| compound | symmetry | method | remark | computed bandgap [eV] |
|---|---|---|---|---|
| In6CdSb4Se4 | F-43m, No. 216 | HSE06 | without spin-orbit coupling | 0.22 |